Calculated properties

Crystal; Space group; Case; Functional; Remark; Result
MgGa5; R32; -; rev-vdW-DF2; -; density of electronic states g(E) within roughly 0.2 eV on either side of the Fermi level 0.361 states/eV per atom
monoclinic HfMnAu₄; C2/m; shear strain of +3% between the [010] and [100] directions; HISS; -; "density of electronic states g(E) within roughly 0.2 eV on either side of the Fermi level 0.255 states/eV per atom; degree of spin polarisation around E_F 14.33 %; largest atomic spin magnetic moment 4.609 μB; E(ε) − E(0) 3.972 meV atom⁻¹; shearing stress 2.380 GPa"
rhombohedral Pd₅In; R32; -; SCAN+rVV10; -; density of electronic states g(E) within roughly 0.2 eV on either side of the Fermi level 0.769 states/eV per atom
fluorite-type CoSi2; Fm-3m; -; HISS; -; "density of electronic states g(E) within roughly 0.2 eV on either side of the Fermi level 0.241 states/eV per atom; average v_F 10.45 10⁵ m/s"
tetragonal HfNb₂CN₂; I4mm; -; r2SCAN+D3(BJ)+SOC; -; density of electronic states g(E) within roughly 0.2 eV on either side of the Fermi level 0.281 states/eV per atom
orthorhombic Zr₂RuSi₂; Immm; ε_[001] = -1%, uniaxial; r2SCAN; -; "density of electronic states g(E) within roughly 0.2 eV on either side of the Fermi level 0.519 states/eV per atom; E(ε) − E(0) 1.507 meV atom⁻¹; uniaxial stress σ (positive in tension) -2.922 GPa"
rhombohedral TiF; R3̄m; biaxially strained by +1% in the (0001) plane; r2SCAN; doubtful: the average over energy may be far from the value at the Fermi level itself, and can even change the other way; "density of electronic states g(E) within roughly 0.2 eV on either side of the Fermi level 0.358 states/eV per atom; average v_F 1.345 10⁵ m/s"
PtGe2; Pnnm; +3.6% uniaxial strain along [001], other dimensions held; r2SCAN; -; "density of electronic states g(E) within roughly 0.2 eV on either side of the Fermi level 0.412 states/eV per atom; E(ε) − E(0) 7.060 meV atom⁻¹; uniaxial stress σ (positive in tension) 3.246 GPa"
tetragonal NbIn₃; I4/mmm; -; PBEsol; -; "density of electronic states g(E) within roughly 0.2 eV on either side of the Fermi level 0.223 states/eV per atom; average v_F 2.984 10⁵ m/s; shear modulus (VRH average) 61.62 GPa; VRH Young's modulus 154.6 GPa; c11 176.5 GPa; c12 94.64 GPa"
monoclinic RhTeS₂; C2/m; (001) in-plane biaxial strain of +2.4%, no out-of-plane cell relaxation; N12; -; "density of electronic states g(E) within roughly 0.2 eV on either side of the Fermi level 0.331 states/eV per atom; average v_F 5.550 10⁵ m/s; E(ε) − E(0) 13.13 meV atom⁻¹; mean in-plane stress σ_∥ (positive = tensile) 4.417 GPa"
ZnInAl3; Cm; -; optB88-vdW; -; density of electronic states g(E) within roughly 0.2 eV on either side of the Fermi level 0.413 states/eV per atom
cubic ordered YGa₀.₅Al₀.₅; Fm3̄m; -; WC; -; "density of electronic states g(E) within roughly 0.2 eV on either side of the Fermi level 0.438 states/eV per atom; average v_F 4.767 10⁵ m/s"
monoclinic TaNbMoP₃; Cm; -; LDA; -; density of electronic states g(E) within roughly 0.2 eV on either side of the Fermi level 0.388 states/eV per atom
orthorhombic Mo₂CuNi; Pmm2; -; r2SCAN+SOC; -; "density of electronic states g(E) within roughly 0.2 eV on either side of the Fermi level 0.739 states/eV per atom; average v_F 3.181 10⁵ m/s"
tetragonal Hf₂Si; I4/mcm; biaxially strained by +1.2% in the (001) plane; LDA; -; "density of electronic states g(E) within roughly 0.2 eV on either side of the Fermi level 0.398 states/eV per atom; E(ε) − E(0) 4.932 meV atom⁻¹; mean in-plane stress σ_∥ (positive = tensile) 3.739 GPa"
monoclinic Ga₄N₂PSb; Cm; -; HISS+SOC; -; density of electronic states g(E) within roughly 0.2 eV on either side of the Fermi level 0.184 states/eV per atom
NiAs-type SnCu; -; (0001) in-plane biaxial strain of +2%, no out-of-plane cell relaxation; HISS; -; "density of electronic states g(E) within roughly 0.2 eV on either side of the Fermi level 0.258 states/eV per atom; average v_F 13.96 10⁵ m/s"
hexagonal HfZr₂RuN₄; P6̄m2; -; LDA; -; density of electronic states g(E) within roughly 0.2 eV on either side of the Fermi level 0.534 states/eV per atom
Rh7Sn; Fm-3m; -; r2SCAN-L; doubtful; density of electronic states g(E) within roughly 0.2 eV on either side of the Fermi level 1.047 states/eV per atom
orthorhombic Y₂CuAgSn; Amm2; under 6 GPa; PBEsol; -; density of electronic states g(E) within roughly 0.2 eV on either side of the Fermi level 0.696 states/eV per atom
tetragonal ScTiAuGa; P4mm; at the lattice parameters of ScTiIrGa; LDA; -; "density of electronic states g(E) within roughly 0.2 eV on either side of the Fermi level 0.883 states/eV per atom; average v_F 2.937 10⁵ m/s"
NiGe3Se2Te2; Cm; on the lattice of SnGe3Se2Te2; r2SCAN; -; density of electronic states g(E) within roughly 0.2 eV on either side of the Fermi level 0.578 states/eV per atom
A15 V3Pt; Pm-3n; -; SCAN; -; density of electronic states g(E) within roughly 0.2 eV on either side of the Fermi level 1.326 states/eV per atom
trigonal SrLaZn₂Si₂; P3̄m1; -; HSE06; doubtful: the average over energy may be far from the value at the Fermi level itself, and can even change the other way; density of electronic states g(E) within roughly 0.2 eV on either side of the Fermi level 0.333 states/eV per atom